* [MoCl2(OH)4]2- in aqueous media, octahedral triplet, two unpaired electrons: B3LYP-D4/C-PCM with no outer waters r(Mo–Cl) 2.472 Å, molybdenum–hydroxide bond length 2.014 Å
* MoCl(OH)3(H2O)2⁻ (aq), octahedral structure, 2S + 1 = 4: B3LYP-D4/C-PCM with no outer waters (remark: a structure keeps a stray imaginary mode) r(Mo–Cl) 2.540 Å, shortest Mo–O(hydroxo) bond distance 2.056 Å, maximum Mo–O bond length to a hydroxide ligand 2.064 Å, shortest Mo–O(aqua) bond length 2.269 Å, maximum Mo–O(water) bond length 2.276 Å